formula	system	method	remark	log₁₀ of the equilibrium fractional surface coverage of the undissociated molecule at 250 °C, reactions excluded
dried a-SiO₂ with strained, exposed Si sites and 1.4 free OH/nm²	Si3H8 adsorbed, 1.45 nm² cell, gas at 10 Pa	transition-state theory on ωB97M-V//r2SCAN+rVV10	not checked against measurements; one patch of a glass that a learned potential made; the slab has a lower form	-7.5